First-principles data

We ran DFT-r2SCAN on Sc substituting for Zr (next to 2 N and 2 Ru) in Zr4RuN2 in Cmcm (1 in 16) and found that its lattice constant a is 3.294 Å, its lattice constant b is 11.15 Å, its lattice constant c is 11.83 Å, its mean distance from the doped site to its 4 nearest neighbours is 2.506 Å and its change in volume per atom is -0.131 %. When Bi substituting for Pu in Rb2PuCl6 in P-3m1 (16.7% Bi) is calculated with DFT-PBEsol, the lattice constant a is 7.242 Å, the lattice constant c is 5.893 Å, the mean distance from the doped site to its 6 nearest neighbours is 2.697 Å and the change in volume per atom is 0.424 %. We ran DFT-r2SCAN on Bi on the Te site in RhGeTe in #61 (1 in 8) and found that its lattice constant a is 6.364 Å, its lattice constant b is 6.466 Å, its lattice constant c is 11.67 Å, its mean distance from the doped site to its 4 nearest neighbours is 2.764 Å and its change in volume per atom is 0.732 %. We ran DFT-r2SCAN on Rh substituting for Sn in Cu2ZnSnS4 in I-4 (1 in 4) and found that its lattice constant a is 5.394 Å, its lattice constant c is 10.67 Å, its mean distance from the doped site to its 4 nearest neighbours is 2.294 Å and its change in volume per atom is -2.118 %. When TiV3 in #63 is calculated with DFT-r2SCAN, the lattice constant a is 6.170 Å, the lattice constant b is 8.727 Å, the lattice constant c is 4.229 Å, the density is 5.854 g/cm³, the mean distance to the nearest neighbour is 2.562 Å and the shortest distance between two atoms is 2.528 Å. When Co on the Pb site in α-PbO2 in #60 (1 in 8) is calculated with DFT-r2SCAN, the lattice constant a is 4.966 Å, the lattice constant b is 5.923 Å, the lattice constant c is 5.392 Å, the mean distance from the doped site to its 6 nearest neighbours is 1.990 Å and the change in volume per atom is -3.571 %. When Pb on the Si site in chalcopyrite MgSiP2 in #122 (1 in 10) is calculated with DFT-HSE06, the lattice constant a is 5.733 Å, the lattice constant c is 10.36 Å, the mean distance from the doped site to its 4 nearest neighbours is 2.564 Å and the change in volume per atom is 2.321 %. When Re on the Mo site in VMoC in #156 (11.1% Re) is calculated with DFT-r2SCAN, the lattice constant a is 2.967 Å, the lattice constant c is 4.550 Å, the mean distance from the doped site to its 3 nearest neighbours is 2.096 Å and the change in volume per atom is -0.468 %.